{"compound": "Sr2PdSn3", "space_group": "Fmmm", "system": "Pt_Pd defect, 1 out of 4", "method": "rSCAN", "remark": "doubtful: it includes the strain energy of another functional's geometry", "substitution energy [eV]": -0.26}
{"compound": "Sr5Mg", "system": "(10-10)-cut slab, ~12 Å thick ({11-20} of the parent hexagonal lattice), outermost Sr replaced by Ca", "method": "LDA", "work function [eV]": 1.35}
{"compound": "LiCu3MnS4", "space_group": "P-43m", "system": "neutral Li_Mn defect, 36 atoms/cell", "method": "PBEsol", "mean outward shift of the defect site's first shell of neighbours [Å]": 0.124, "largest shift of a host atom [Å]": 0.124}
{"compound": "Sr2Ir4CuSb3", "space_group": "P-4m2", "method": "TM", "density of states within about 0.4 eV of the Fermi level [states/eV per atom]": 0.523}
{"compound": "K2NaI3", "space_group": "Immm", "system": "(100) surface, 7.2 Å film", "method": "HSE06", "ionization potential [eV]": 5.87}
{"compound": "FeCo5Ga6(001) surface", "space_group": "Immm", "system": "t_film = 18.1 Å", "method": "r2SCAN", "surface energy [J/m²]": 1.83}
{"compound": "Bi4V2O11", "space_group": "P-1", "system": "neutral V-on-Bi antisite (site 2 of 2), 34-atom cell", "method": "Hartree-Fock", "net spin moment of the cell [μB]": 2, "largest spin moment on one atom [μB]": 1.730}
{"compound": "ordered CuIn0.5Al0.5O2", "space_group": "Imm2", "system": "Zn_In defect, 1 out of 4", "method": "r2SCAN", "lattice constant a [Å]": 3.018, "lattice constant b [Å]": 22.69, "lattice constant c [Å]": 5.378, "mean distance from the doped site to its 6 nearest neighbours [Å]": 2.110, "change in volume per atom [%]": -2.142}
{"compound": "BaAu2Si(110) surface", "space_group": "I4_1/amd", "system": "t_film = 9.4 Å", "method": "LDA", "remark": "doubtful: it includes the strain energy of another functional's geometry", "surface energy [J/m²]": 0.56}
{"compound": "MnNb2S6", "space_group": "C2/m", "method": "HSE06", "remark": "not the ground state", "density of states within about 0.2 eV of the Fermi level [states/eV per atom]": 0.182, "spin polarisation near the Fermi level [%]": -83.29, "largest spin moment on one atom [μB]": 3.522}
{"compound": "heazlewoodite-type Ni3Se2(10-10) surface", "system": "t_film = 5.1 Å", "method": "r2SCAN", "work function [eV]": 4.91}
{"compound": "Zn6Cd2SeTe7", "space_group": "Pmm2", "method": "M08-SO", "onset of strong absorption (10 per μm) [eV]": 4.261, "reflectance at 589 nm [%]": 18.75, "refractive index at 589 nm": 2.528, "refractive index at 193 nm": 3.544}